Computed values

Q: What does OFR2 give for a neutral Cr vacancy defect (Va_Cr) in VWCr2 (Fm-3m) (calculated in a cell of 32 atoms)?
A: The electronic density of states near the Fermi level (within about 0.4 eV) is 0.719 states/eV per atom.